orthorhombic MgSn2Bi2 (space group No. 36) by DFT-HSE06 -> calculated energy gap 0.00 eV
trigonal HgZn3Se2Te2 (space group No. 156), -1.5% uniaxial strain along [11-20] by DFT-HSE06 -> calculated energy gap 0.45 eV
trigonal Rb2TiCl6 (space group No. 164) by DFT (LDA) -> calculated energy gap 2.04 eV
PtRuCuAl (space group P42/mmc) by AM05+SOC -> calculated energy gap 0.00 eV